Calculated properties

At the DFT (r2SCAN) level, a Zn atom (bonded to 3 O; to 5 O without the defect; 1.96 Å from the defect) at an O vacancy (charge 0; the missing O was bonded to 1 In, 1 Ga and 2 Zn; nearest metals Ga at 1.7 Å, Zn at 1.9 Å, Zn at 2.0 Å, In at 2.9 Å and Ga at 3.2 Å) in a-In–Ga–Zn–O with cation ratio In:Ga:Zn = 4:2:3 (remark: not checked against measurements; a learned potential made the glass; with the core hole its sign may differ) shows an initial-state Zn 1s binding-energy shift (relative to its element's mean in the defect-free film) of 0.85 eV and an initial-state Zn 1s binding-energy shift (relative to the same atom without the defect) of 0.57 eV.

According to r²SCAN ΔSCF on r²SCAN+rVV10 geometries, a surface Ir atom (bonded to 9 Ir, and to C of the adsorbate; 0.1 Å above the adsorbate-free surface's top heavy atom; one of 2 alike) beside intact adsorbed C2H2 on bare Ir(111) (coverage 0.98 per nm²) has a core-level Ir 4f7/2 binding energy (from the Fermi level, calibrated to one measured line) of 60.60 eV, a core-level Ir 4f7/2 binding-energy shift (relative to the substrate's own line) of -0.21 eV, an initial-state part of the Ir 4f7/2 shift (relative to the substrate's own line) of -0.33 eV and a final-state (screening) part of the Ir 4f7/2 shift (relative to the substrate's own line) of 0.12 eV.